With RPBE//rev-vdW-DF2, we obtain for on Rh(111), the step SiHOC(CH₃)(CHC(CH₃)(O))(a) → acac(a) + SiH(a) (acac: acetylacetonate) (remark: the saddle has no imaginary mode on a rigid slab) an activation barrier relative to the adsorbed reactant of 0.70 eV.

With r2SCAN+rVV10, we obtain for the reaction Si-C + NH3 → Si-NH2 + H-C of one molecule with one Si-C bond in amorphous SiOCN with 11% H (modelled as Si40O40N18C10H14) (at one 1.98 Å bond picked for a low transition state and for a low product, with the attacked Si bonded to 2 O, 1 N and 1 C, and the leaving C to 2 H and 2 Si at angles of 97°, 109° and 140° to the bond) (remark: barely checked against measurements; the glass is a bond-switching model; probably about 0.2 eV too low, to judge by coupled cluster on molecules) a barrier height ΔE‡ relative to the infinitely separated molecule and glass of 0.21 eV.

Calculations on substrate-free 1L h-BN with one adsorbed H atom with r2SCAN+rVV10 (remark: not checked against measurements) yield a formation energy for charge state q = 0, with H₂ gas as the source of 2.26 eV.

With r2SCAN ΔSCF on r2SCAN+rVV10 geometries, we obtain for an O atom (in Cl3H2HfO2Y; bonded to Hf and Y) of the adsorbed product of the step Y-O-H* + HfCl4 → Y-O-HfCl3* + HCl (earlier: YCp3 binds at O-H and loses Cp as CpH, then H2O replaces the grafted group's Cp with OH, releasing CpH (twice)) on silanol-terminated SiO₂ (α-cristobalite, (101) face) with 4.9 single ≡Si–OH sites per nm² (0.61 nm⁻² coverage) (remark: not checked against measurements; one OH had gained or lost an atom beforehand, which the equation doesn't show; the product may have lower forms) an O 1s XPS peak shift in binding energy, referenced to O with 2 bonded H neighbours in H₂O vapour of -3.73 eV, a ΔBE_initial(O 1s) vs. O bonded to 2 H in H₂O(g) of -0.13 eV and a final-state contribution to the O 1s core-level shift relative to O bonded to 2 H in gas-phase H₂O of -3.60 eV.

Calculations on tetragonal (P42/nmc) ZrO₂ doped with 6.25 at.% Ge (cation basis) (film constrained in plane to the (111) net of the polar phase, biaxially strained by +1%, own lowest-energy orientation, alloy modeled by one Zr₃₀Ge₂O₆₄ SQS) with r2SCAN+rVV10 yield a cell volume normalized per cation site of 33.83 Å³ and an average in-plane stress (positive = tensile, negative = compressive) of 2.0 GPa.

Calculations on a Zn atom (with a share of the trapped electrons; neighbours O at 2.01, 2.03 and 2.04 Å; nearest metal Zn at 2.71 Å; 4.76 Å from the defect) at interstitial H (charge -1; as a hydroxyl; nearest metals In at 2.6 Å, In at 2.7 Å, In at 2.7 Å, Zn at 2.9 Å and Zn at 3.1 Å) in a-InZnO (In:Zn = 1:1) with LAK on r2SCAN geometries (remark: such values missed their lab check; a learned potential made the glass; metals trap two of the electrons, and in HSE06 such forms are almost never as stable as charge +1; includes a lasting rearrangement of the glass) yield a C_Q(⁶⁷Zn) of -9.6 MHz and a η (EFG) of 0.61.

Calculations on H transfer from adsorbed NH₃ to adsorbed acac, giving Hacac* + NH₂*, on Mo(110) (Hacac: acetylacetone (enol), acac: acetylacetonate) with harmonic transition-state theory on rev-vdW-DF2 (remark: this method missed its lab check on barriers; the barrier may be too low, as DFT didn't follow the whole path) yield a 200 °C forward rate constant per site at unit coverages, log10(k/s⁻¹) of 1.4, a 300 °C forward rate constant per site at unit coverages, log10(k/s⁻¹) of 3.1, a 400 °C forward rate constant per site at unit coverages, log10(k/s⁻¹) of 4.4 and a common logarithm of the rate constant of the back reaction in s⁻¹ per site, at 300 °C and unit coverages of 7.8.

With HSE, we obtain for a magnesium-on-zinc substitution next to the oxygen self-interstitial in monoclinic IGZO (P2/m, No. 10) (chemically ordered cations, lowest-energy relaxed structure in each charge state) (remark: the supercell may bias an open shell's anisotropy; not checked against measurements) a biaxial strain coefficient of the formation energy ((001) plane, tensile strain positive) in charge state +1, Fermi energy at the valence-band maximum of -4 meV/% and a linear coefficient of E_f(ε) for uniaxial stress in the [100] direction, ε > 0 in tension, charge state +1, εF at the VBM of -13 meV/%.

Calculations on Co_2 on clean β-Si₃N₄(0001) (lowest-energy structure found, unreacted with the surface) with r2SCAN+rVV10 (remark: this method missed its lab check; the surface is metastable, as it has a lower form; the reference is hcp Co, though this method puts fcc lower) yield an E_f/atom, referenced to the bulk metal of 0.50 eV.

Calculations on a Ga atom (neighbours O at 1.86, 1.89, 1.89, 1.97 and 2.04 Å; nearest metal Ga at 2.93 Å; 2.09 Å from the defect) at an O vacancy (charge +2; the missing O was bonded to 3 Ga; nearest metals Ga at 2.1 Å, Ga at 2.1 Å, Ga at 2.3 Å, Ga at 2.7 Å and Ga at 3.1 Å) in amorphous-phase Ga₂O₃ with HSE06 ΔSCF on r2SCAN geometries (remark: not checked against measurements; a learned potential made the glass; without the cell's charged background, about 0.2 eV higher per unit of positive charge) yield a Ga 2p binding energy relative to the average for gallium in the defect-free film of 0.30 eV.

Calculations on the polar Pca2₁ phase of ZrO₂ with 6.25 cat.% La and 6.25 cat.% Nb (stress-free, Zr₂₈La₂Nb₂O₆₄ SQS supercell, one configuration) with r2SCAN+rVV10 yield an ECN of La of 6.8, an average bond length of La of 2.375 angstrom, an ECN of Zr of 6.7, an average bond length of Zr of 2.147 angstrom, an ECN of Nb of 6.3 and an average bond length of Nb of 2.039 angstrom.

Calculations on tetragonal BeIr₅Mg₂B₂ (P4/mbm, No. 127) (cell and coordinates from the r²SCAN meta-GGA) with r²SCAN yield a mean Fermi velocity vF of 6.99 ×10⁵ m/s.

With r2SCAN+rVV10//rev-vdW-DF2, we obtain for the reaction Al(CH3)Cl* → Al(CH3)* + Cl* on Al-terminated RuAl(100) (remark: the same calculation in rev-vdW-DF2 missed its lab check) an activation barrier relative to the adsorbed reactant of 0.73 eV.

With r²SCAN, we obtain for an additional molybdenum atom in the amorphous Nb₂O₅ matrix (charge q = +3, EF − E_VBM = Eg/2, mean of the per-cell minimum-energy sites) (remark: not checked against measurements; a learned potential made the glass) a formation energy in the Mo-rich limit (bulk Mo reference) of -2.65 eV and a solution energy relative to a free Mo atom of -8.27 eV.

Calculations on a scandium-on-carbon substitution in 4H-silicon carbide (polytype 4H, h site, charge q = +1, relaxed off-site into a configuration resembling Sc_i–V_C, free-carrier scattering omitted, defect density 1e20/cm³) with HSE06 (partly with r2SCAN force constants) + T-matrix and Boltzmann transport (remark: the same calculation in r2SCAN missed its lab check on dopants that give free carriers; the defect's scattering is probably a little low; from a small supercell, whose images affect the defect strongly) yield an average inverse relaxation time for phonon-defect scattering at 2 THz of 0.44 ns⁻¹, an average inverse relaxation time for phonon-defect scattering at 3 THz of 2.7 ns⁻¹, an average inverse relaxation time for phonon-defect scattering at 4 THz of 11 ns⁻¹, an average inverse relaxation time for phonon-defect scattering at 6 THz of 180 ns⁻¹, an average inverse relaxation time for phonon-defect scattering at 8 THz of 250 ns⁻¹ and an average inverse relaxation time for phonon-defect scattering at 12 THz of 220 ns⁻¹.

Calculations on the reaction Ir(MeCp)(chd)* → Ir(cyclo[C(CH2)CHCHCHCH])(chd)* + H* on Ir(211) (chd: 1,3-cyclohexadiene) with r2SCAN+rVV10//rev-vdW-DF2 (remark: the same calculation in rev-vdW-DF2 missed its lab check) yield an activation barrier relative to the adsorbed reactant of 1.45 eV and an apparent activation energy relative to the gas-phase reactant of -4.14 eV.